{"compound": "ZnMn3O7", "space_group": "R-3", "system": "neutral Mn interstitial, 44-atom cell, from the pure elements", "method": "DFT-r2SCAN", "remark": "not the ground state", "ΔE_f [eV]": -1.60}
{"compound": "Ga2SbBi", "space_group": "P-4m2", "system": "neutral Sb-on-Bi antisite, 32-atom cell, from the pure elements", "method": "r2SCAN+D3(BJ)", "remark": "doubtful: it includes the strain energy of another functional's geometry", "ΔE_f [eV]": -0.40}
{"compound": "Be17Hf2", "space_group": "R-3m", "system": "neutral Be vacancy (12-fold site), 38-atom cell, Be-rich", "method": "r2SCAN+SOC", "ΔE_f [eV]": 2.10}
{"compound": "CoVS₃", "space_group": "No. 11", "system": "neutral S-site vacancy (v_{S}) (4-fold site), 30-atom supercell, elemental reference states", "method": "PET-OMat-S (machine-learned potential)", "remark": "doubtful: it includes the strain energy of another functional's geometry", "ΔE_f [eV]": 1.75}
{"compound": "half-Heusler MgPtSn", "system": "neutral antisite Pt on the Sn sublattice (PtSn), 24-atom supercell, elemental reference states", "method": "DFT-PBEsol", "remark": "doubtful", "ΔE_f [eV]": 1.43}
{"compound": "Zr₆PdIn", "space_group": "No. 200", "system": "neutral Pd-site vacancy (VPd), 32-atom supercell, elemental reference states", "method": "MS-PBEl", "remark": "doubtful: it includes the strain energy of another functional's geometry", "ΔE_f [eV]": 4.00}
{"compound": "cadmium indium selenide", "space_group": "No. 121", "system": "neutral antisite In on the Cd sublattice (InCd), 28-atom supercell, elemental reference states", "method": "DFT-r2SCAN", "ΔE_f [eV]": 0.92}
{"compound": "LiYS₂", "space_group": "No. 141", "system": "neutral Y-site vacancy (VY), 32-atom supercell, elemental reference states", "method": "DFT-HSE06", "remark": "doubtful: it includes the strain energy of another functional's geometry", "ΔE_f [eV]": 10.80}
{"compound": "Al₄PAsSb₂", "space_group": "No. 160", "system": "neutral Al-site vacancy (VAl) (next to 1 P and 3 Sb), 32-atom supercell, elemental reference states", "method": "DFT (LDA)", "remark": "doubtful: it includes the strain energy of another functional's geometry", "ΔE_f [eV]": 2.62}
{"compound": "Y2Pt4Al3Ge", "space_group": "P-4m2", "system": "neutral Al vacancy (4-fold site), 30-atom cell, from the pure elements", "method": "PET-MAD-S 1.6 (machine-learned potential)", "ΔE_f [eV]": 1.78}
{"compound": "La₂PdSi₃", "space_group": "No. 191", "system": "neutral La self-interstitial (Laᵢ), 24-atom supercell, elemental reference states", "method": "DFT-PBEsol", "ΔE_f [eV]": 3.67}
{"compound": "Mg₁₄ZnGa", "space_group": "No. 187", "system": "neutral H interstitial (Hᵢ), 48-atom supercell, elemental reference states", "method": "r2SCAN+SOC", "remark": "doubtful: it includes the strain energy of another functional's geometry", "ΔE_f [eV]": 0.23}